DFT results

When NaLi5Co8Al10 (P4mm) is calculated with r²SCAN, the weighted surface energy of the Wulff shape is 0.54 J m-2, the percentage of total facet area from the dominant form in the equilibrium morphology is 76 %, the flatness of the Wulff polyhedron is 5.96, the elongation of the equilibrium morphology is 1, the equilibrium morphology sphericity is 0.57 and the formation energy of a 5 nm nanoparticle is -0.255 eV/atom. When a neutral As vacancy in GaAsS4 (I-4) is calculated with r2SCAN+rVV10, the change in total cell magnetization due to one vacancy is 1 Bohr magnetons. When Pd3Cu2Au4Sn (Pmmm) is calculated with r2SCAN+rVV10, the shear modulus is 45 GPa and the Young's modulus (Y) is 124 GPa. We ran r²SCAN on Ti4C3As2 (R-3m) and found that its volume is 14 Å³/atom.